First-principles data

amorphous In-Ga-Zn-O (In:Ga:Zn = 2:1:1), H atom (of a hydroxyl; nearest O at 0.976 and 1.97 Å; its O has Zn at 2.05 Å (which has 5 O), Zn at 2.11 Å (5 O), In at 2.23 Å (5 O)) at interstitial H (charge -1; as a hydroxyl; nearest metals Zn at 2.5 Å, Zn at 2.6 Å, Ga at 2.7 Å, In at 2.8 Å and Ga at 3.0 Å); HSE06 on r2SCAN geometries (remark: such values missed their lab check, which had only other elements; a learned potential made the glass; the structure isn't a minimum in HSE06; metals trap two of the electrons, and in HSE06 such forms are almost never as stable as charge +1; includes a lasting rearrangement of the glass); quadrupole coupling C_Q of ²H: 0.263 MHz; field-gradient asymmetry η: 0.01
Si (Fd-3m), In on Si's site at the 90° Shockley partial, Burgers vector 1/6⟨112⟩, line along ⟨110⟩, glide plane (111), core structure: glide set, with the single-period reconstruction, one defect per 15.4 Å of line; HSE06 on r2SCAN geometries (remark: the same calculation in r2SCAN missed its lab check); binding energy to the dislocation (positive if they attract, Fermi level 0.1 eV above the valence band): 0.84 eV; binding energy to the dislocation (positive if they attract, Fermi level 0.98 eV above the valence band): 0.74 eV
Ti(OiPr)4 adsorbed on a free monolayer of MoS2, with one top S in 16 missing, coverage 0.72 per nm², intact; r2SCAN+rVV10; shortest nonbonded distance from adsorbate Ti to surface S: 3.40 Å; largest change in Ti-O bond length on adsorption: 0.021 Å
aqueous half-reaction [CrO3Cl]⁻ + 2 H2O + 3 H⁺ + 3 e⁻ ⇌ [CrCl(OH)3(H2O)2]⁻; LC-ωPBE-D3(BJ)/SMD//B3LYP-D4 with no outer waters (remark: the same calculation in ωB97M-V/SMD missed its lab check; the method's mean absolute error on like measurements is 0.44 V); standard reduction potential vs SHE: 1.07 V
amorphous HfO2 surface with an OH density of 6.7 nm⁻², reaction O-H* + Ru(EtCp)2 → O-Ru(EtCp)* + EtCpH (Ru(EtCp)2 = bis(ethylcyclopentadienyl)ruthenium) at a full inhibitor layer of (dimethylamino)trimethylsilane (bound by SiMe3(NMe2) + H* → SiC3H9* + C2H7N; 2.5 per nm²), 1.19 nm² cell, gas at 10 Pa; transition-state theory on ωB97M-V//r2SCAN+rVV10 (remark: not checked against measurements; an unconfirmed saddle; one patch of a glass that a learned potential made; with estimated vibrations); log10 of the net rate per site in s⁻¹, ignoring competing reactions (150 °C): -29.3; log10 of the net rate per site in s⁻¹, ignoring competing reactions (250 °C): -24.1; log10 of the net rate per site in s⁻¹, ignoring competing reactions (350 °C): -20.5
BN(ad) → B(ad) + N(ad) on IrSi(011) (Si termination, b < a < c); harmonic transition-state theory on r2SCAN+rVV10//rev-vdW-DF2 (remark: the same calculation in rev-vdW-DF2 missed its lab check on barriers); log10 of the forward rate constant in s⁻¹ (200 °C): -18.1; log10 of the forward rate constant in s⁻¹ (300 °C): -12.6; log10 of the forward rate constant in s⁻¹ (400 °C): -8.8; log10 of the backward rate constant in s⁻¹ (300 °C, per site at unit coverages): 8.9
heavily selenium-doped InP (F-43m, 1.2×10²¹ dopant atoms/cm³ on 6.25% of the phosphorus sites), periodic array of neutral dopants, at the undoped r2SCAN+rVV10 lattice, no spin-orbit coupling; r²SCAN (remark: not checked against measurements; the sampled k-points may miss some valleys); Fermi level above the conduction band edge (undoped host with as many electrons in jellium): 1.031 eV
Ge–Kr pair (neutral atoms, isolated), lowest electronic state found; scalar-relativistic r2SCAN; energy of the next electron configuration found above the lowest (0.25 Å apart): 0.24 eV; energy of the next electron configuration found above the lowest (0.5 Å apart): 0.19 eV; energy of the next electron configuration found above the lowest (0.6 Å apart): 0.62 eV; energy of the next electron configuration found above the lowest (2.8 Å apart): 0.81 eV
an adlayer of CHC on Mo(111), 1.2 nm² cell; rev-vdW-DF2; work function (5.8 per nm²): 4.13 eV; mean Bader charge per adsorbate (5.8 per nm²): -1.52 e; work function (6.7 per nm²): 4.08 eV; mean Bader charge per adsorbate (6.7 per nm²): -1.41 e; work function (7.5 per nm²): 4.07 eV; mean Bader charge per adsorbate (7.5 per nm²): -1.33 e
Be-doped anatase TiO2 (1 Be substituting for Ti and 1 interstitial Be per 8 formula units), lowest arrangement found, stress-free, space group P1, the ideal anatase cell's axes a ≤ b; r2SCAN+rVV10 (remark: this method missed its lab check; the cell is polar, so this may be a frozen ferroelectric's response); soft-mode frequency along a: 153 cm-1; soft-mode frequency along b: 233 cm-1; soft-mode frequency along c: 267 cm-1; soft-mode share of the ionic permittivity along a: 0.23; soft-mode share of the ionic permittivity along b: 0.21; soft-mode share of the ionic permittivity along c: 0.13
the gas-phase reaction WBr2 → WBr + Br; a collision-limit estimate on ωB97M(2)//PBE0-D3(BJ) (remark: not checked against measurements; a ground state's spin is unsure); log10 of an upper bound on the high-pressure rate constant in s⁻¹ (200 °C): -26.7; log10 of an upper bound on the high-pressure rate constant in s⁻¹ (300 °C): -19.3; log10 of an upper bound on the high-pressure rate constant in s⁻¹ (400 °C): -14.1
gas-phase reaction AsH2(tBu) → AsH(tBu) + H; a collision-limit estimate on ωB97M-V//PBE0-D3(BJ) (remark: not checked against measurements); log10 of an upper bound on the high-pressure rate constant in s⁻¹ (200 °C): -16.9; log10 of an upper bound on the high-pressure rate constant in s⁻¹ (300 °C): -11.0; log10 of an upper bound on the high-pressure rate constant in s⁻¹ (400 °C): -6.9
rhombohedral GeTe, tin atom occupying a tellurium lattice site (Sn(Te)); HSE; distance from the Sn atom to its nearest neighbour, Ge (charge 0): 2.80 Å; displacement of the Sn atom from the lattice site (charge 0): 0.34 Å; distance from the Sn atom to its nearest neighbour, Ge (charge -1): 2.77 Å; displacement of the Sn atom from the lattice site (charge -1): 0.10 Å; distance from the Sn atom to its nearest neighbour, Ge (charge -2): 2.74 Å; displacement of the Sn atom from the lattice site (charge -2): 0.11 Å
vacancy-compensated Ca-doped Pca2₁ ZrO2, Ca on 3.12% of cation sites and vacancies on 1.56% of O sites, (111) film at +2% biaxial strain, one quasi-random Zr31CaO63 cell, single domain, axis 1 the long one and 3 along the polarization as counted from fluorite; LDA (remark: not checked against measurements); piezoelectric constant d33,f of a clamped film (along its normal): 4.50 pm/V
bare, unpassivated (110) RuAl, surface Ru atom (bonded to 6 Al and 4 Ru, and to 2 C of the adsorbate; 0.2 Å above the adsorbate-free surface's top heavy atom) beside intact adsorbed C2H4, coverage 1.00 per nm²; PBEsol ΔSCF on r2SCAN+rVV10 geometries (remark: its lab check passed, but had no case like this; its calibration, in a metal, may not carry over); core-level Ru 3d5/2 binding energy (from the Fermi level, calibrated to one measured line): 279.02 eV
vacuum-separated ZrO2 (111) slab containing 5 cation layers and constructed from the monoclinic structure (space group P21/c), with 1 NH3 taken up on each face per 49 Å² cell; r2SCAN+rVV10 (remark: not checked against measurements); spacing between cation layers 1 and 2 (counted from the surface, mean of both faces): 2.837 Å; spacing between cation layers 2 and 3 (counted from the surface, mean of both faces): 2.846 Å